cubic BN (F-43m) with Ge at 1.56% of the N positions and a dopant density of 1.3 × 10²¹ /cm³, periodic impurity array (q = 0), undoped r2SCAN latt. params., site sym. 3m, w/o SOC by HSE06 on r²SCAN geometries (remark: not checked against measurements; another form is close in energy, and other methods may prefer it) -> calculated mean energy of the lowest minority-spin impurity band in the gap above the valence band edge 1.91 eV, calculated lowest minority-spin in-gap impurity band, lower edge relative to the valence band maximum 1.67 eV, calculated EIB,top − E_VBM for the lowest minority-spin in-gap impurity band 2.15 eV, occupancy of the lowest minority-spin impurity band in the band gap 100 %, Ge weight of the lowest minority-spin impurity band in the band gap 35 %, contribution of the neighbors of Ge to the lowest minority-spin impurity band in the gap 29 %
1.3×10²¹ cm⁻³ Be-doped SiC (polytype 4H, P63mc, C-site dopant fraction 2.78%), neutral dopant in a periodic supercell, quasi-cubic site with 4 Si neighbors, undoped r2SCAN lattice parameters, 3m site symmetry, without SOC by TASK on r²SCAN geometries (remark: not checked against measurements; another form is close in energy, and other methods may prefer it; the valence band edge is ill-defined) -> calculated mean energy of the lowest minority-spin impurity band in the gap above the valence band edge 0.97 eV, calculated lowest minority-spin in-gap impurity band, lower edge relative to the valence band maximum 0.82 eV, calculated EIB,top − E_VBM for the lowest minority-spin in-gap impurity band 1.13 eV, occupancy of the lowest minority-spin impurity band in the band gap 91 %, Be weight of the lowest minority-spin impurity band in the band gap 27 %, contribution of the neighbors of Be to the lowest minority-spin impurity band in the gap 31 %